Simulation summary

compound & system & method & remark & piezoelectric constant d33,f of a clamped film (along its normal) [pm/V] \\
\hline
noncentrosymmetric orthorhombic Pca2₁ polymorph of Hf$_{0.5}$Zr$_{0.5}$O$_{2}$ & single-domain (001) epitaxial film at -3% in-plane biaxial strain, single Hf$_{16}$Zr$_{16}$O$_{64}$ SQS, 1 ∥ long axis, 3 ∥ polarization defined relative to the fluorite phase & r2SCAN meta-GGA & not checked against measurements; functionals disagree widely & -0.77 \\